Simulation summary

formula; symmetry; case; theory; remark; γ_surf [J/m²]
CaO7Ti3(100); Pnma; -; r2SCAN meta-GGA; -; 0.55
Dy5Hg2Sn(100); I4/mcm; -; r2SCAN meta-GGA; -; 1.12
D019 AlZr3(30-31); -; -; r2SCAN meta-GGA; -; 1.83
Ba7O16Ti(010); Cm; -; DFT (PBEsol); -; 0.72
N3SY4(01-15); R-3m; -; r2SCAN meta-GGA; -; 1.28
RuIr2Si2; P-6m2; (10-12) surface; r2SCAN meta-GGA; perhaps lowered by a distortion; 1.29
GaLa2Rh3(21-31); R-3m; -; r2SCAN meta-GGA; perhaps lowered by a distortion; 1.26
Hg8Cd3TiTe12; P1; (01-1) surface; r2SCAN+rVV10; perhaps lowered by a distortion; 0.34